{"formula": "ordered Cd₀.₂₅Zn₀.₇₅Se", "sg": "Amm2", "case": "Gd_Cd", "xc": "r2SCAN+rVV10 with HSE06 band edges", "remark": "4f levels left out", "(0/+) donor level above the valence band [eV]": 2.01, "(0/+) donor level below the conduction band [eV]": 0.02}
{"formula": "Au2 Ca5 Ge2", "sg": "Cmce", "xc": "DFT (r2SCAN)", "electric field gradient Vzz at Au [×10²¹ V/m²]": -6.57, "η of the EFG at Au": 0.82, "abs(CQ) for Au [MHz]": 86.9, "highest zero-field quadrupole resonance frequency of the Au nuclei [MHz]": 48.0}
{"formula": "Au1 Ir4 La2 Sn3", "sg": "P-4m2", "xc": "DFT (r2SCAN)", "abs(CQ) for Au [MHz]": 30.6, "highest zero-field quadrupole resonance frequency of the Au nuclei [MHz]": 15.3}
{"formula": "orthorhombic PbZrO₃(011)/trigonal GeO₂(10-10)", "xc": "r2SCAN+rVV10", "work of separation W_sep [J m-2]": 1.43, "shortest interatomic distance across the interface [angstrom]": 1.73, "interfacial dipole [eV]": -1.22}
{"formula": "ordered MgTe₀.₅S₀.₅", "sg": "I-42d", "case": "electron transport", "xc": "HSE06 with spin–orbit coupling", "Seebeck coefficient α for a doping density of 1e+18/cm³ at 300 K [uV/K]": -298, "Seebeck coefficient α for a doping density of 1e+19/cm³ at 300 K [uV/K]": -125, "Seebeck coefficient α for a doping density of 1e+20/cm³ at 300 K [uV/K]": -73}
{"formula": "CdO", "sg": "Fm-3m", "case": "S on O's site", "xc": "r2SCAN with HSE06 band edges", "remark": "further charges may be stable", "(0/2+) transition level above the valence band [eV]": 0.01, "(0/2+) transition level below the conduction band [eV]": 0.89}
{"formula": "Au1 Rb1 Se2", "sg": "P4/mbm", "xc": "r2SCAN+rVV10", "abs(CQ) for Au [MHz]": 280, "highest zero-field quadrupole resonance frequency of the Au nuclei [MHz]": 144}
{"formula": "bcc rubidium", "expt.": "C44 = 1.7 GPa (bcc, 298 K)", "xc": "AM05", "elastic tensor component C33 [GPa]": 3.0, "elastic tensor component C44 [GPa]": 2.0, "elastic tensor component C66 [GPa]": 2.0}
{"formula": "Au1 In1 O1 Y4", "sg": "Cmcm", "xc": "DFT (r2SCAN)", "electric field gradient Vzz at Au [×10²¹ V/m²]": 47.5, "η of the EFG at Au": 0.05, "abs(CQ) for Au [MHz]": 629, "highest zero-field quadrupole resonance frequency of the Au nuclei [MHz]": 314}
{"formula": "Bi1 Ni1 Pt1", "sg": "P-3m1", "xc": "r2SCAN with spin–orbit coupling", "magnetocrystalline anisotropy energy per unit volume [MJ/m³]": 1.93, "magnetic anisotropy energy (MAE) [meV per magnetic atom]": 0.71}
{"formula": "F8 Hg1 Na2 Pd1", "sg": "P2/m", "xc": "DFT (r2SCAN)", "abs(CQ) for Hg [MHz]": 405, "highest zero-field quadrupole resonance frequency of the Hg nuclei [MHz]": 219}
{"formula": "F5 O2 Rh1", "sg": "C2/m", "xc": "r2SCAN+rVV10", "total magnetic moment per atom [μB/atom]": 0.00}
{"formula": "Ba2 Ga1 Ni1", "sg": "R3m", "xc": "r2SCAN+rVV10", "N_5d(EF) of Ba in states/(eV·Ba atom)": 0.74, "N_3d(EF) of Ni in states/(eV·Ni atom)": 0.64, "N_4s(EF) of Ga in states/(eV·Ga atom)": 0.046, "N_4p(EF) of Ga in states/(eV·Ga atom)": 0.88}
{"formula": "Co1 Ge2 Mn1 Y1", "sg": "I-4m2", "xc": "r2SCAN with spin–orbit coupling", "Mn orbital moment for magnetization along the c axis [μ_B]": 0.012, "local orbital moment on Mn for spin quantisation along the a axis [μ_B]": 0.020, "local orbital moment on Co for spin quantisation along the a axis [μ_B]": 0.050}
{"formula": "C₇H₈AuBrN₂", "sg": "P-1", "case": "recoil-free γ-ray resonance absorption by gold-197", "xc": "r2SCAN+rVV10", "Au quadrupole splitting [mm/s]": -6.52, "electric field gradient Vzz at Au [×10²¹ V/m²]": -61.3, "η of the EFG at Au": 0.13}
{"formula": "tychite (Na₆Mg₂(CO₃)₄(SO₄))", "case": "temperature: 300 K", "xc": "DFT (r2SCAN)", "anharmonic linewidth/frequency (heat-capacity-weighted, %)": 3.3}
{"formula": "beta-gallium(II) sulfide", "case": "holes", "xc": "r2SCAN with spin–orbit coupling", "Seebeck coefficient α for a doping density of 1e+21/cm³ at 300 K [uV/K]": 31}
{"formula": "ordered Cd₀.₅Zn₀.₅Te", "sg": "Cm", "xc": "r2SCAN+rVV10", "rms displacement u_rms of Cd along [100] at T = 298 K [angstrom]": 0.149, "rms displacement of Cd along the b axis at 298 K [angstrom]": 0.151, "rms thermal displacement of Cd atoms parallel to c at 298 K [angstrom]": 0.144, "rms displacement u_rms of Zn along [100] at T = 298 K [angstrom]": 0.132, "rms displacement of Zn along the b axis at 298 K [angstrom]": 0.137, "rms thermal displacement of Zn atoms parallel to c at 298 K [angstrom]": 0.138}
{"formula": "1L-α-In₂Se₃ (tetrahedral In down) in contact with IrTe₂", "xc": "r2SCAN+rVV10", "unrelaxed separation energy per unit area [J m-2]": 0.327, "interfacial separation d_int [angstrom]": 3.169, "work function Φ of the contact [eV]": 5.075}
{"formula": "Ba6 Cl2 P3", "sg": "C2/m", "xc": "r2SCAN+rVV10", "E above hull [meV per atom]": 16, "atomisation energy per atom [eV/atom]": 4.15, "crystallographic density Dx [g cm⁻³]": 3.91}
{"formula": "Li₄GeO₄ (lithium orthogermanate)", "sg": "Cmcm", "case": "holes", "xc": "HSE06 with spin–orbit coupling", "Seebeck coefficient α for a doping density of 1e+18/cm³ at 900 K [uV/K]": 874, "Seebeck coefficient α for a doping density of 1e+19/cm³ at 900 K [uV/K]": 676, "Seebeck coefficient α for a doping density of 1e+20/cm³ at 900 K [uV/K]": 478, "Seebeck coefficient α for a doping density of 1e+21/cm³ at 900 K [uV/K]": 284}
{"formula": "scheelite hafnium germanate", "case": "Nb_Hf", "xc": "r2SCAN with HSE06 band edges", "(-/0) acceptor level below the conduction band [eV]": 1.05}
{"formula": "Ag1 Ca1 Sr2", "sg": "P4mm", "xc": "DFT (r2SCAN)", "ρλ figure of merit along the worst transport axis [×10⁻¹⁶ Ω m²]": 71.1, "current spin polarization [%]": 0.0}
{"formula": "Hf2Co2Ir2ZnAl", "sg": "P-4m2", "xc": "DFT (r2SCAN)", "abs(CQ) for Ir [MHz]": 27.9, "highest zero-field quadrupole resonance frequency of the Ir nuclei [MHz]": 15.5}
{"formula": "Co2 In1 Ir2 Ti2 Zn1", "sg": "P-4m2", "case": "recoil-free γ-ray resonance absorption by iridium-193", "xc": "DFT (r2SCAN)", "Ir quadrupole splitting [mm/s]": -0.14, "electric field gradient Vzz at Ir [×10²¹ V/m²]": -0.82, "η of the EFG at Ir": 0.82}
{"formula": "As1 Na1 S2", "sg": "P2₁/c", "xc": "HSE06 with spin–orbit coupling", "Seebeck coefficient α at 900 K without doping [uV/K]": -821}
{"formula": "Li2 Se4 Sn1 Zn1", "sg": "Pc", "xc": "r2SCAN with spin–orbit coupling", "thermopower of the undoped material at 900 K assuming DOS-proportional scattering [uV/K]": -866}
{"formula": "Ag1 Bi3 O6", "sg": "P2/m", "xc": "GW (G0W0@r2SCAN)", "computed VBM–CBM gap [eV]": 1.47}
{"formula": "Ta₃Nb/SiO₂", "xc": "DFT (r2SCAN)", "remark": "a learned potential made the glass; the effective work function missed its lab check", "unrelaxed interfacial separation energy per unit area [J m-2]": 2.457}
{"formula": "Ti₆O₁₁(OH)₂ (hydrogen hexatitanate)", "sg": "C2/m", "xc": "DFT (r2SCAN)", "vibrational free energy F_vib at T = 600 K [meV per atom]": 3}
{"formula": "CrO₃ (chromium trioxide)", "sg": "Ama2", "case": "v_O, 4b lattice site, (x, y, z) = (0.25, 0.28, 0.13), host decomposition phases as chemical reservoirs", "xc": "r2SCAN+rVV10 with HSE06 band edges", "remark": "further charges may be stable", "energy of defect formation with the Fermi level at the gap centre [eV]": 0.67}
{"formula": "Mo2 O8 Rb1 Sm1", "sg": "Pbcn", "case": "Nb_Mo, under the most favorable growth conditions for the defect", "xc": "r2SCAN with HSE06 band edges", "remark": "further charges may be stable", "energy of defect formation with the Fermi level at the gap centre [eV]": 1.27}